| formula | symmetry | case | theory | remark | result | experiment |
|---|---|---|---|---|---|---|
| (111)-oriented AlCdInO4 surface | Cmcm | - | r²SCAN | perhaps lowered by a distortion | surface energy σ 1.2 J/m^2 | - |
| AlCuSTe | I2_12_12_1 | - | r2SCAN+rVV10 | - | K_0 70 GPa | - |
| (01-18)-oriented SbSc3Te2 surface | R-3m | - | r2SCAN+rVV10 | - | surface energy σ 0.9 J/m^2 | - |
| (110)-oriented Au3Bi4Nd3 surface | I-43d | terminated at a different atomic plane | r2SCAN+rVV10 | may be polar | surface energy σ 1.1 J/m^2 | - |
| Ta2ZnGa2Al3 | P-4m2 | (112) surface | r²SCAN | - | vacuum work function 4.3 eV | - |
| Mg8SnGe7As12P4 | P1 | - | r2SCANh | - | bandgap calculated with spin–orbit coupling (SOC) 1.87 eV; D_calc 3.96 g/cm³; energy above the convex hull of competing phases 14 meV/atom | - |
| AsBi11O48Sc12 | C2 | - | r2SCANh | - | net magnetic moment μ 0.0 μ_B/atom | - |
| Fe3GaSn2 | P6/mmm | - | r²SCAN | - | D_calc 7.68 g/cm³; energy above the convex hull of competing phases 88 meV/atom; atomisation energy per atom 3.87 eV/atom; DOS at E_F 0.31 per eV per atom | - |
| Cs2PSe5 | P-1 | - | r2SCAN+rVV10 | - | ΔH_f -0.8 eV/atom | - |
| Ni2Zn11 | I-43m | - | r²SCAN | - | ΔH_f -0.2 eV/atom | - |
| Hg2SnS2Br2 | P21/c | - | HSE06 | - | theoretical band-gap energy 2.7 eV | - |
| BaSn3 | P63/mmc | - | r2SCAN+rVV10 | - | K_0 35 GPa | - |
| CdMg2Se2Te | Cmc2_1 | - | evGW0 | - | theoretical band-gap energy 3.6 eV | - |
| Ca3O6Ru | P2_1/c | - | r²SCAN | - | K_0 130 GPa | - |
| (102)-oriented CaSi2Zn2 surface | I4/mmm | - | r2SCAN+rVV10 | - | surface energy σ 1.0 J/m^2 | - |
| tetragonal KN3 | - | - | r2SCAN+rVV10 | - | D_calc 2.13 g/cm³; energy above the convex hull of competing phases -36 meV/atom; atomisation energy per atom 4.07 eV/atom | density 2.04 g/cm³ (body-centred tetragonal) |